crystal, symmetry, case, functional, remark, result, measured
TiSn2Te3Se3, No. 1, -, r2SCAN+rVV10, doubtful: it includes the strain energy of another functional's geometry, mixing energy relative to Sn2TiSe6 and Sn2TiTe6 in the P-31m structure 4.185 meV per atom, -
AlAuHf(10-10) slab, No. 189, 11.7 Å film, v2-sregTM, -, N(E) within ~0.2 eV of EF 0.636 states/eV per atom, -
VSiO3, -, "(001) film, about 10 Å thick (on the ordered crystal's own axes), with S for the outermost O", DFT (r2SCAN), -, maximum spin magnetic moment on a single atom 2.401 Bohr magnetons, -
potassium hexafluoroarsenate(V), No. 12, "(010) face, 3.8 Å film", HISS, -, valence band maximum below the vacuum level 11.97 eV, -
Y3VO7, C2221, "neutral O vacancy (site 1 of 5), 44-atom cell", hybrid DFT (HSE06), -, calculated largest energy gap near the Fermi level 2.386 eV; calculated HOMO-LUMO energy gap ΔEHL 2.386 eV; net magnetic moment of the simulation cell (spin only) 2 Bohr magnetons; maximum spin magnetic moment on a single atom 0.802 Bohr magnetons, -
MoCaSiO5, No. 15, -, DFT (LDA), "doubtful: the moment doesn't fit the electron count, so bands are partly filled on this k-mesh", maximum spin magnetic moment on a single atom 1.222 Bohr magnetons, -
WMg4Te3O16, No. 5, -, DFT (PBEsol), doubtful, harmonic average of the effective mass of holes over crystal directions 8.843 mₑ, -
TaW5Mo2, Pbam, -, DFT (r2SCAN), -, N(E) within ~0.4 eV of EF 0.417 states/eV per atom, -
In2Hg2Sr, No. 139, -, SCAN+rVV10, -, N(E) within ~0.2 eV of EF 0.349 states/eV per atom, -
PdHf2Si2, No. 71, "As(Si) defect, 1 in 16", DFT (r2SCAN), -, unit-cell parameter a 3.801 Å; lattice parameter b 5.392 Å; c-axis length 8.068 Å; mean distance between the dopant and its 3 nearest neighbours 2.482 Å; relative change in volume per atom 0.354 %, -
alpha-nickel(II) molybdate, -, -, vdW-DF, -, calculated largest energy gap near the Fermi level 1.264 eV; calculated HOMO-LUMO energy gap ΔEHL 1.264 eV, "optical gap 2.81 eV (powder, UV-Vis diffuse reflectance)"
PbTe2(001) slab, No. 205, 7.6 Å film, DFT (PBEsol), -, calculated electronic band gap 0.77 eV, -
Sr2IrO3, -, "(100) film, about 7 Å thick (on the ordered crystal's own axes), with Cu for the outermost Ir", optB88-vdW, doubtful, WF 1.10 eV, -
GaIr4La2Si3, No. 21, -, BEEF-vdW, -, N(E) within ~0.4 eV of EF 0.555 states/eV per atom, -
Ga2InN2As, No. 156, "neutral As(In) defect (site 1 of 2), 48-atom cell", rMS-RPBEl, doubtful, net magnetic moment of the simulation cell (spin only) 0.000 Bohr magnetons, -
MoKPO5Cl, No. 129, "Se(P) defect, 1 in 4", DFT (r2SCAN), doubtful: the result may have an error that comes from the set-up or the analysis, maximum spin magnetic moment on a single atom 0.494 Bohr magnetons, -
Ga3RhSr(100) slab, No. 107, 6.5 Å film, HSEsol, -, calculated electronic band gap 0.00 eV, -
Fe2Si, P-3m1, "(11-20) surface, 5.8 Å film", hybrid DFT (HSE06), doubtful: it includes the strain energy of another functional's geometry, specific surface energy 1.32 J/m^2, -
Al2In2AsSb3(010) slab, No. 1, 8.8 Å film, r2SCAN+SOC, doubtful: it includes the strain energy of another functional's geometry, specific surface energy 0.52 J/m^2, -
L12 Ir3Ti(311) slab, No. 221, 4.6 Å film, hybrid DFT (HSE06), -, calculated electronic band gap 0.00 eV, -
Sn2SiGe4C, No. 6, -, N12, -, N(E) within ~0.4 eV of EF 0.183 states/eV per atom; mixing energy relative to Sn2Ge5C and Sn2Si5C in the Pm structure -11.99 meV per atom, -
In3ScS6, No. 11, -, DFT (r2SCAN), -, harmonic average of the effective mass of holes over crystal directions 1.165 mₑ, -
double perovskite LuBa2SbO6, -, -, SCAN+rVV10, -, calculated largest energy gap near the Fermi level 4.192 eV; calculated HOMO-LUMO energy gap ΔEHL 4.192 eV, -
CaZnP, C2/m, "(001) surface, 6.3 Å film", DFT (PBEsol), -, specific surface energy 0.54 J/m^2, -